Computed values

amorphous InGaZnO4 generated with a cooling rate of 3 K/ps, O atom (bonded to 2 Ga and 1 Zn at 1.84 to 1.97 Å), defect-free, quenched sample 4 / r²SCAN with semicore states (remark: such values missed their lab check; a learned potential made the glass) / electric quadrupole coupling constant C_Q of the O-17 nucleus: 5.48 MHz
amorphous mixed oxide of indium, gallium and zinc in the atomic proportions 1:1:2, O atom (bonded to 1 In, 1 Ga and 1 Zn at 1.85 to 2.09 Å), defect-free, quenched sample 4 / HSE06 on r²SCAN geometries (remark: such values missed their lab check; a learned potential made the glass) / electric quadrupole coupling constant C_Q of the O-17 nucleus: 5.65 MHz
amorphous mixed oxide of indium, gallium and zinc in the atomic proportions 3:1:2, O atom (bonded to 3 In and 1 Zn; 3.86 Å from the defect) at interstitial H (charge -1; as a hydroxyl; nearest metals Zn at 2.2 Å, In at 2.4 Å, In at 2.6 Å, In at 2.7 Å and Ga at 3.0 Å) / LAK on r²SCAN geometries (remark: such values missed their lab check; a learned potential made the glass; metals trap two of the electrons, and in HSE06 such forms are almost never as stable as charge +1) / electric quadrupole coupling constant C_Q of the O-17 nucleus: 3.07 MHz
amorphous In-Ga-O with In:Ga = 3:1, O atom (bonded to 4 In; 3.97 Å from the defect) at interstitial H (charge -1; as H on metal; nearest metals Ga at 1.5 Å, In at 2.3 Å, In at 2.5 Å, In at 3.3 Å and Ga at 3.4 Å) / HSE06 on r²SCAN geometries (remark: such values missed their lab check; a learned potential made the glass; usually not the lowest form at this charge; includes a lasting rearrangement of the glass) / electric quadrupole coupling constant C_Q of the O-17 nucleus: -1.58 MHz
a-In2O3, O atom (bonded to 4 In at 2.09 to 2.31 Å) (the lower in coupling of 2 such), defect-free, quenched sample 3 / LAK on r²SCAN geometries (remark: such values missed their lab check; a learned potential made the glass; the sign means little, as η is near 1) / electric quadrupole coupling constant C_Q of the O-17 nucleus: -3.58 MHz